1. rock-salt magnesium selenide, at 1.5 GPa: r2SCAN calculated VBM–CBM gap 2.5 eV [experiment: MgSe (zincblende, F-43m) at ambient pressure: band gap = 4.0 eV]
2. Hf2S3Se [Pm]: HSE06 calculated smallest direct gap 1.765 eV